Compound	Space group	Theory	Remark	E_form [eV per atom]
RuRhNiAg	Cmm2	r2SCAN	doubtful: it includes the strain energy of another functional's geometry	0.40
Sn3Bi2Se6	P-31m	MACE-MPA-0 (machine-learned potential)	-	-0.38
Ta5Nb5Mn2	Pmmm	r2SCAN	-	0.06
Ca2Pt4AgSb3	P-4m2	r2SCAN	-	-0.72
Cd4SnTe5	R-3m	PBEsol	-	-0.29
Ti2WAl3	Cmmm	PBEsol	-	-0.29
Ga2AsBi	I-42d	SCAN	-	-0.15
Zr4CrCN4	I4mm	r2SCAN	doubtful: it includes the strain energy of another functional's geometry	-1.56
SnBi4S7	Cm	rev-vdW-DF2	-	-0.48
CsTlSe	P4/nmm	SevenNet-0 (machine-learned potential)	doubtful: it relaxed to a cell whose proportions differ from the given one's by over 8%	-0.82
Pd2NiIn	P4/mmm	HSE06	-	-0.47
Mg4Se2STe	I-42m	r2SCAN	-	-1.40